Simulation summary

InGaZnO₄ (amorphous, low density, 5.53 g/cm³), O atom (of a hydroxyl; neighbours Ga at 1.92 Å (which has 4 O), Ga at 1.92 Å (4 O); H at 0.983 Å; 0.98 Å from the defect) at interstitial H (charge -1; as a hydroxyl; nearest metals Ga at 2.3 Å, Ga at 2.4 Å, Ga at 3.0 Å, Ga at 3.0 Å and Ga at 3.1 Å) | r²SCAN ΔSCF (remark: a learned potential made the glass; metals trap two of the electrons, and in HSE06 such forms are almost never as stable as charge +1; includes a lasting rearrangement of the glass; without the cell's charged background, about 0.2 eV higher per unit of positive charge) | O 1s core-level binding energy shift relative to the O average in the defect-free film 1.92 eV